{"compound": "NbN", "space_group": "Fm-3m", "system": "strained along the (110) plane normal, no lateral cell relaxation", "method": "r2SCAN", "remark": "in r2SCAN the structure is unstable, or nearly so, even before it's strained", "elastic strain energy per atom under a tensile strain of 18% [meV/atom]": 313.1, "elastic strain energy per atom under a tensile strain of 21% [meV/atom]": 393.9, "elastic strain energy per atom under a tensile strain of 24% [meV/atom]": 480.6, "elastic strain energy per atom under a tensile strain of 27% [meV/atom]": 572.7, "elastic strain energy per atom under a tensile strain of 30% [meV/atom]": 669.0, "elastic strain energy per atom under a tensile strain of 33% [meV/atom]": 767.7}
{"compound": "InN", "space_group": "P63mc", "system": "wurtzite-type, stretched along [0001] with transverse and shear stresses relaxed to zero", "method": "r2SCAN", "elastic strain energy per atom under a tensile strain of 1% [meV/atom]": 0.9, "elastic strain energy per atom under a tensile strain of 2.5% [meV/atom]": 5.5, "elastic strain energy per atom under a tensile strain of 5% [meV/atom]": 22.5, "elastic strain energy per atom under a tensile strain of 7.5% [meV/atom]": 50.9, "elastic strain energy per atom under a tensile strain of 10% [meV/atom]": 90.1, "elastic strain energy per atom under a tensile strain of 12.5% [meV/atom]": 138.5}
{"compound": "AlN", "space_group": "F-43m", "system": "(111)[11-2] shear loading, all other σ_ij = 0", "method": "r2SCAN", "E_strain at shear strain γ = 42% [meV/atom]": 262.5}
{"compound": "Ni", "space_group": "Fm-3m", "system": "in tension along [100], other stresses relaxed", "method": "PBEsol", "remark": "past the first instability in PBEsol", "elastic strain energy per atom under a tensile strain of 45% [meV/atom]": 785.1}
{"compound": "NiGe", "space_group": "Pnma", "system": "MnP structure with b < a < c, sheared on the (010) plane in the [100] direction, remaining stresses relaxed to zero", "method": "r2SCAN", "E_strain at shear strain γ = 18.6% [meV/atom]": 141.4, "E_strain at shear strain γ = 21% [meV/atom]": 168.3}
{"compound": "Pd2Si", "space_group": "P-62m", "system": "structure type Fe2P, tensile axis ∥ [10-10], other σ_ij = 0", "method": "r2SCAN", "remark": "past the first instability in r2SCAN", "elastic strain energy per atom under a tensile strain of 35% [meV/atom]": 254.4, "elastic strain energy per atom under a tensile strain of 37.5% [meV/atom]": 277.1, "elastic strain energy per atom under a tensile strain of 40% [meV/atom]": 300.3, "elastic strain energy per atom under a tensile strain of 42.5% [meV/atom]": 324.0, "elastic strain energy per atom under a tensile strain of 45% [meV/atom]": 348.4, "elastic strain energy per atom under a tensile strain of 47.5% [meV/atom]": 373.5}
{"compound": "Ru", "space_group": "P63/mmc", "system": "ordered alloy with S on 1 of 16 Ru sites, neutral Ru15S cell of symmetry Pm, in tension along [0001], other stresses relaxed", "method": "r2SCAN", "remark": "the cell distorts with no load, and only one orientation of that was followed", "elastic strain energy per atom under a tensile strain of 10% [meV/atom]": 149.5, "elastic strain energy per atom under a tensile strain of 12.5% [meV/atom]": 189.8}
{"compound": "TiN", "space_group": "Fm-3m", "system": "ordered alloy formed by replacing 1 out of every 8 Ti atoms with V, neutral Ti7VN8 cell of symmetry Fm-3m, in tension along [100], other stresses relaxed", "method": "r2SCAN", "elastic strain energy per atom under a tensile strain of 1% [meV/atom]": 1.6, "elastic strain energy per atom under a tensile strain of 2.5% [meV/atom]": 9.4, "elastic strain energy per atom under a tensile strain of 5% [meV/atom]": 34.1, "elastic strain energy per atom under a tensile strain of 7.5% [meV/atom]": 69.8, "elastic strain energy per atom under a tensile strain of 10% [meV/atom]": 112.8, "elastic strain energy per atom under a tensile strain of 12.5% [meV/atom]": 159.6}
{"compound": "NiAl", "space_group": "Pm-3m", "system": "(112)[11-1] shear loading, all other σ_ij = 0", "method": "r2SCAN", "E_strain at shear strain γ = 1.4% [meV/atom]": 0.4, "E_strain at shear strain γ = 3.5% [meV/atom]": 2.6, "E_strain at shear strain γ = 7% [meV/atom]": 11.4, "E_strain at shear strain γ = 10.5% [meV/atom]": 27.0}
{"compound": "RuO2", "space_group": "P42/mnm", "system": "rutile-type lattice, shear plane (110), shear direction [001], with relaxation of all other stresses", "method": "r2SCAN", "remark": "run without spin, though a magnetic state lies lower at the highest stress", "E_strain at shear strain γ = 1.4% [meV/atom]": 0.8, "E_strain at shear strain γ = 3.5% [meV/atom]": 4.9, "E_strain at shear strain γ = 7% [meV/atom]": 19.6, "E_strain at shear strain γ = 10.5% [meV/atom]": 44.0, "E_strain at shear strain γ = 14% [meV/atom]": 78.0, "E_strain at shear strain γ = 17.5% [meV/atom]": 121.4}
{"compound": "NiAl3", "space_group": "Pnma", "system": "D0_11 (Fe3C-type), axes ordered c < a < b, [010] tensile loading, lateral stresses relaxed to zero", "method": "r2SCAN", "remark": "past the first instability in r2SCAN", "elastic strain energy per atom under a tensile strain of 12.5% [meV/atom]": 87.5, "elastic strain energy per atom under a tensile strain of 13.5% [meV/atom]": 99.0, "elastic strain energy per atom under a tensile strain of 15% [meV/atom]": 116.1, "elastic strain energy per atom under a tensile strain of 17.5% [meV/atom]": 138.4}
{"compound": "LiF", "space_group": "Fm-3m", "system": "[111] tensile deformation with full transverse and shear relaxation", "method": "r2SCAN", "elastic strain energy per atom under a tensile strain of 1% [meV/atom]": 0.3, "elastic strain energy per atom under a tensile strain of 2.5% [meV/atom]": 2.3, "elastic strain energy per atom under a tensile strain of 5% [meV/atom]": 9.2, "elastic strain energy per atom under a tensile strain of 7.5% [meV/atom]": 20.6, "elastic strain energy per atom under a tensile strain of 10% [meV/atom]": 36.4, "elastic strain energy per atom under a tensile strain of 12.5% [meV/atom]": 55.8}
{"compound": "InAs", "space_group": "F-43m", "system": "stretched equally in all directions within (100), thickness unconstrained", "method": "r2SCAN", "elastic strain energy per atom under a biaxial strain of 12% [meV/atom]": 152.4, "elastic strain energy per atom under a biaxial strain of 14% [meV/atom]": 198.5, "elastic strain energy per atom under a biaxial strain of 16% [meV/atom]": 248.4, "elastic strain energy per atom under a biaxial strain of 18% [meV/atom]": 300.8, "elastic strain energy per atom under a biaxial strain of 20% [meV/atom]": 353.7, "elastic strain energy per atom under a biaxial strain of 21% [meV/atom]": 380.0}
{"compound": "NbSi2", "space_group": "P6222", "system": "C40 structure, in tension along [10-10], other stresses relaxed", "method": "r2SCAN", "elastic strain energy per atom under a tensile strain of 1% [meV/atom]": 1.5, "elastic strain energy per atom under a tensile strain of 2.5% [meV/atom]": 9.1, "elastic strain energy per atom under a tensile strain of 5% [meV/atom]": 33.8, "elastic strain energy per atom under a tensile strain of 7.5% [meV/atom]": 70.8, "elastic strain energy per atom under a tensile strain of 10% [meV/atom]": 116.7, "elastic strain energy per atom under a tensile strain of 12.5% [meV/atom]": 168.8}
{"compound": "W", "space_group": "Im-3m", "system": "ordered alloy formed by replacing 1 out of every 16 W atoms with Cd, neutral W15Cd supercell, space group Pm-3m, uniaxial tension along [100], transverse stresses relaxed", "method": "r2SCAN", "elastic strain energy per atom under a tensile strain of 1% [meV/atom]": 1.8, "elastic strain energy per atom under a tensile strain of 2.5% [meV/atom]": 10.9, "elastic strain energy per atom under a tensile strain of 5% [meV/atom]": 40.6, "elastic strain energy per atom under a tensile strain of 7.5% [meV/atom]": 84.0, "elastic strain energy per atom under a tensile strain of 10% [meV/atom]": 135.3, "elastic strain energy per atom under a tensile strain of 12.5% [meV/atom]": 189.5}
{"compound": "TiO2", "space_group": "I41/amd", "system": "anatase, pulled along [100] with all other stresses relaxed to zero", "method": "r2SCAN", "remark": "past the first instability in r2SCAN", "elastic strain energy per atom under a tensile strain of 5% [meV/atom]": 20.3, "elastic strain energy per atom under a tensile strain of 7.5% [meV/atom]": 43.8, "elastic strain energy per atom under a tensile strain of 10% [meV/atom]": 73.9, "elastic strain energy per atom under a tensile strain of 12.5% [meV/atom]": 109.0, "elastic strain energy per atom under a tensile strain of 15% [meV/atom]": 147.6, "elastic strain energy per atom under a tensile strain of 17.5% [meV/atom]": 188.4}